Q: What does r²SCAN+rVV10 give for the band of the antisymmetric C-H stretch of CH3 bonded to N (the lower in wavenumber of 2 such; 3 modes per cell) at the reacting site after the step O-SiMe3* + Sn(NMe2)4 → O-Sn(NMe2)3* + SiMe3(NMe2) (earlier: SiMe3(NMe2) binds at O-H and loses NMe2 as HNMe2) on α-cristobalite SiO2(101) with 4.9 single silanols per nm² (1.6 nm² cell) (remark: not checked against measurements; the product may have lower forms)?
A: The out-of-plane IR intensity per cell is 18 km/mol.

Task: estimate the PBEsol result for the band of the O-H stretch of hydrogen-bonded OH bonded to three Mg (the higher in wavenumber of 2 such; one mode per cell) at the reacting site after the step O-H* + Hf(NMe2)4 → O-Hf(NMe2)3* + HNMe2 on hydroxylated MgO(111), bridging OH density 13.1/nm² (A<sub>cell</sub> = 0.9 nm²) (remark: not checked against measurements; the product may have lower forms).
Answer: out-of-plane IR intensity per cell 110 km/mol

Task: estimate the HISS result for the boron-iron pair (B<sub>Ga</sub>–Fe<sub>Ga</sub>) in wurtzite GaN (space group P6<sub>3</sub>mc) (spin magnetic moments of 5 and 4 μB in charge states 0 and -1, respectively) (remark: such values missed their lab check).
Answer: emission linewidth at 0 K for electron capture by the 0 charge state 0.49 eV and emission linewidth at 0 K for hole capture by the -1 charge state 0.49 eV

Q: What does PBE0-D3(BJ)/SMD//B3LYP-D4 give for the aqueous cleavage of the Ge-H bond of Ge(GeH3)3-H (a cluster model of germanium) by HF with H3O⁺ (extra explicit H2O: 3, etchant: 1 mol/L, preassociated, pathway: direct, no adduct) (remark: this method missed its lab check)?
A: The Gibbs free energy of association of the separated reactants into the reactant complex at 25 °C is 22.7 kJ mol⁻¹, the ΔG<sub>TS</sub> relative to the free reactants at 25 °C (Ge–F formed, Ge–H broken, 3 H transferred) is 131.7 kJ mol⁻¹ and the ΔG of the product complex vs. separated reactants (25 °C) is 20.5 kJ mol⁻¹.

Task: estimate the PBEsol ΔSCF on r²SCAN geometries result for the bismuth-sulfur pair (Bi<sub>Ge</sub>–S<sub>Ge</sub>) in diamond-cubic Ge (at the measured lattice, charge +1, atom: Bi with 3 Ge at 2.69 Å and 1 S at 3.22 Å, part of the defect) (remark: such values missed their lab check, which had only other elements; one k-point can split like atoms by about 0.3 eV; the frozen core may make Bi's shifts too large).
Answer: Bi 4f core-level shift with respect to Bi_Ge in the +1 charge state -0.54 eV

Q: What does PBEsol on r²SCAN geometries give for solute Co atoms in hexagonal NbSi<sub>2</sub> (space group P6<sub>2</sub>22) (rich limits from the elemental reference phases or the onset of spontaneous vacancy formation, neglecting secondary compound phases) (remark: the same calculation in r2SCAN missed its lab check; this route is in doubt)?
A: The equilibrium activation energy for diffusion by the Nb vacancy mechanism, relative to its most stable site (Nb-rich limit) is 9.72 eV and the equilibrium E<sub>a</sub> for Nb-vacancy-assisted diffusion from the ground-state site, Si-rich is 6.32 eV.

Task: estimate the r²SCAN result for interstitial B in ZrC (space group Fm-3m) (most stable site, B next to 3 C and 1 Zr).
Answer: energy quantum of the softest of the three localised boron vibrations with the host held fixed 78 meV, intermediate ħω of the three localized B modes in a rigid host lattice 78 meV and highest vibrational mode energy ħω of B (host atoms fixed) 93 meV

Q: What does r²SCAN give for the aluminum-titanium pair (Al<sub>Zr</sub>–Ti<sub>Hf</sub>) in ordered Hf<sub>0.5</sub>Zr<sub>0.5</sub>O<sub>2</sub> (space group Pc) (ordered alloy, lowest-energy configuration for each charge state) (remark: its two charges lie on unlike sites or axes; not checked against measurements)?
A: The (1−/2−) level relative to the valence band maximum is 3.52 eV, the pressure coefficient of ε(-1/-2) − E<sub>V</sub> is 25 meV/GPa and the ∂(E<sub>CBM</sub> − ε(-1/-2))/∂P is -12 meV/GPa.

Q: What does r²SCAN ΔSCF give for a Ga atom (with a share of the trapped electrons; neighbours O at 1.89, 1.93 and 1.98 Å; nearest metal Ga at 2.54 Å; 1.55 Å from the defect) at an O vacancy (charge 0; the missing O was bonded to 2 Ga and 1 Zn; nearest metals Ga at 1.5 Å, Ga at 1.7 Å, Zn at 2.5 Å, Ga at 3.5 Å and Ga at 3.8 Å) in Ga-Zn-O in the amorphous phase (Ga:Zn at. ratio 1:1) (remark: not checked against measurements; a learned potential made the glass)?
A: The E<sub>B</sub>(Ga 2p) − ⟨E<sub>B</sub>(Ga 2p, defect-free film)⟩ is 0.04 eV.

Task: estimate the LAK on r²SCAN geometries result for an O atom (bonded to 2 Ga and 2 Zn; 2.98 Å from the defect) at an O vacancy holding one H (charge +1; as H on metal; the missing O was bonded to 2 Ga and 2 Zn; nearest metals Zn at 1.8 Å, Ga at 1.9 Å, Ga at 2.4 Å, Zn at 2.4 Å and Ga at 3.5 Å) in amorphous In-Ga-Zn oxide (In:Ga:Zn = 1:3:6) (remark: such values missed their lab check; a learned potential made the glass).
Answer: NQCC C_Q for ¹⁷O -1.88 MHz

Q: What does HSE06 on r²SCAN geometries give for In-Zn-O in the amorphous phase (In:Zn at. ratio 1:2) (defect-free) (remark: such values missed their lab check, which had only other elements; a learned potential made the glass)?
A: The mean absolute ¹¹⁵In quadrupolar coupling constant C_Q averaged over 7 quenched samples is 200 MHz, the average magnitude of the ¹¹⁵In quadrupole coupling constant C_Q, lowest of 7 melt-quenched structures is 187 MHz, the largest site-averaged ¹¹⁵In C_Q magnitude among 7 quenched models is 216 MHz and the 1σ sample-to-sample spread in the mean absolute ¹¹⁵In quadrupolar coupling constant C_Q across 7 quenched samples is 12 MHz.

Task: estimate the LAK on r²SCAN geometries result for a Ga atom (bonded to 4 O; to 5 O without the defect; 3.45 Å from the defect) at interstitial H (charge -1; as a hydroxyl; nearest metals Zn at 2.3 Å, Zn at 2.4 Å, Ga at 2.6 Å, Zn at 2.8 Å and Ga at 3.1 Å) in amorphous In-Ga-Zn oxide (In:Ga:Zn = 1:2:1) (remark: such values missed their lab check; a learned potential made the glass; metals trap two of the electrons, and in HSE06 such forms are almost never as stable as charge +1).
Answer: ⁷¹Ga NMR quadrupolar coupling parameter C_Q 9.0 MHz

Task: estimate the G0W0@ωB97X-D3(BJ)//ωB97X-D3(BJ) result for gaseous SiMe2(NCO) (name: (isocyanato)dimethylsilicon) (remark: not checked against measurements).
Answer: electron binding energy of occupied level 7, numbered downward from the highest with degenerate levels taken together 14.0 eV, electron binding energy of occupied level 8, numbered downward from the highest with degenerate levels taken together 14.4 eV, electron binding energy of occupied level 9, numbered downward from the highest with degenerate levels taken together 14.9 eV, electron binding energy of occupied level 10, numbered downward from the highest with degenerate levels taken together 15.1 eV, electron binding energy of occupied level 11, numbered downward from the highest with degenerate levels taken together 15.8 eV and electron binding energy of occupied level 12, numbered downward from the highest with degenerate levels taken together 17.1 eV

Q: What does RPBE//rev-vdW-DF2 give for the reaction Ru(dmpd)2* → Ru(CH3C(CH)CHC(CH2)CH3)(dmpd)* + H* on Ru(10-15) precovered with 5.9 CO per nm² (1.69 nm² cell, dmpd: 2,4-dimethylpentadienyl) (remark: the reactant is unbound in this method, so this means little)?
A: The activation energy from the adsorbed reactant is 0.04 eV.

Task: estimate the PBEsol on HSE06 geometries result for an O vacancy (charge +2; 2.2 Å into the amorphous InGaZnO4 from the interface; nearest its centre are Zn at 2.0 Å, Ga at 2.0 Å and O at 2.1 Å) in a stack of non-crystalline SiO<sub>2</sub> layer over a non-crystalline InGaZnO<sub>4</sub> underlayer (remark: atoms' shifts narrowly missed their lab check; one small model of the interface; includes a wider rearrangement of the stack; an unsure alignment; the defect has rebonded away from its first site).
Answer: defect-induced initial-state O 1s core-level shift for one atom 3.4 Å from the defect center -0.09 eV, initial-state O 1s core-level shift (CLS) in binding energy due to the defect for a single atom at 3.5 Å from its centre (lower in value of 2 inequivalent sites there) -0.04 eV, defect-induced chemical shift of the oxygen 1s binding energy (initial state, one atom, higher-valued of 2 environments at 3.5 Å from the defect centre) 0.42 eV, defect-induced initial-state In 3d core-level shift for one atom 3.6 Å from the defect center 0.05 eV and defect-induced initial-state O 1s core-level shift for one atom 3.8 Å from the defect center -0.61 eV

Task: estimate the ωB97M-V//r²SCAN+rVV10 result for the ligand transfer F* + Zn(CH3)2 → CH3* + ZnF(CH3), which hands CH3 to a top In atom (originally bonded to 3 O and 3 F) on fluorinated bixbyite In<sub>2</sub>O<sub>3</sub>(111) with 3.4 F/nm² (A = 1.78 nm² per surface cell) (remark: not checked against measurements).
Answer: energy of reaction between the separated reactants and the separated products 0.87 eV, reaction energy with products still adsorbed, relative to the separated reactants -0.63 eV and desorption energy of the gaseous reaction product 1.50 eV

Q: What does r²SCAN give for an In atom (bonded to 5 O and 1 H; to 6 O without the defect; 2.00 Å from the defect) at an O vacancy with one H 4.4 Å away (charge -1; as H on metal; the missing O was bonded to 3 In; the metals nearest to the vacant site are In at 1.5 Å, In at 2.2 Å, Ga at 2.5 Å, In at 2.7 Å and In at 3.5 Å) in amorphous indium gallium zinc oxide with an atomic ratio of In:Ga:Zn = 3:1:2 (remark: such values missed their lab check, which had only other elements; a learned potential made the glass; it may ionize in a larger cell; metals trap two of the electrons, and in HSE06 such forms are almost never as stable as charge +1; includes a lasting rearrangement of the glass)?
A: The C_Q(¹¹⁵In) is 143 MHz and the electric field gradient asymmetry parameter is 0.79.

Q: What does r²SCAN give for an additional cobalt atom in the amorphous Ge<sub>2</sub>As<sub>3</sub>Se<sub>5</sub> matrix (charge state +3, averaged over the lowest-energy site in each cell) (remark: a learned potential made the glass; the guest binds to a flaw of the glass in some cells; charge or spin leaves the guest in some cells)?
A: The Co Bader charge is 0.54 e and the total spin moment of the cell is 1 μB.

Task: estimate the HSE06 (relaxed in HSE06) result for substitutional hydrogen on an oxygen site, H_O, in amorphous indium tin zinc oxide (In:Sn:Zn = 4:1:1) (Fermi level at the conduction-band minimum, relative to ½O<sub>2</sub> and ½H<sub>2</sub>) (remark: a learned potential made the glass; not checked against measurements).
Answer: SD of E<sub>form</sub> over sites (charge state +1) 0.42 eV

Q: What does LAK on r²SCAN geometries give for an O atom (bonded to 2 In, 1 Ga and 1 Zn; 3.15 Å from the defect) at interstitial H (charge +1; as a hydroxyl; nearest metals Zn at 2.5 Å, In at 2.8 Å, In at 2.9 Å, In at 2.9 Å and In at 3.0 Å) in amorphous In-Ga-Zn oxide (In:Ga:Zn = 10:1:1) (remark: such values missed their lab check; a learned potential made the glass)?
A: The NQCC C_Q for ¹⁷O is -2.22 MHz.

Q: What does r²SCAN ΔSCF on r²SCAN+rVV10 geometries give for an O atom (in C5H7O2, which has no bond to the surface; bonded to C; accepting 3 H bonds from N; one of 2 alike) of reacted acetylacetone (enol) (split into C5H7O2 (with no bond to the surface) and H (on N)) on NH<sub>2</sub>/H-terminated AlN(10-10) (one NH<sub>2</sub> on each top-layer Al, one H on each top-layer N) (coverage = 1.08/nm2) (remark: its lab check passed, but had no case like this; other products may be lower)?
A: The O 1s core-level binding energy (CLBE, from the surface's pre-adsorption vacuum level, aligned to one measured peak) is 534.92 eV.

Task: estimate the RPBE on rescaled r²SCAN geometries result for a freestanding 1.91 nm (111) film of cubic TaN (space group Fm-3m) (15-atomic-layer slab, Ta termination on both surfaces, 300 K, current ∥ [1-21]) (remark: not checked against measurements).
Answer: Sharvin conductance per unit width 22.7 G₀/nm, ballistic Landauer conductance per cross-sectional area G/A 0.916 ×10¹⁵ S/m², ballistic conductance per area normalized to the bulk value 0.564 and conductivity relative to bulk at the same constant relaxation time 0.384

Q: What does TASK give for near-interfacial V_O in an amorphous La<sub>2</sub>O<sub>3</sub>/HfO<sub>2</sub> bilayer, both layers amorphous (a-HfO<sub>2</sub> side, 1.2 Å from interface 2, local coordination 3 Hf + 1 La) (remark: one site in one model; a metastable level in HSE06; the same calculation in HSE06 missed its lab check)?
A: The +1/0 trap level above the valence band edge of amorphous La<sub>2</sub>O<sub>3</sub> is 3.52 eV.

Task: estimate the B3LYP-D4/C-PCM with no outer waters result for aqueous [Ga(C3H4N2)2(OH)(H2O)3]²⁺ (octahedral, singlet, ligand bound by 2 ring N, protonated at ring N ×2; ligand, in any protonation state: imidazole).
Answer: largest harmonic wavenumber 3818 1/cm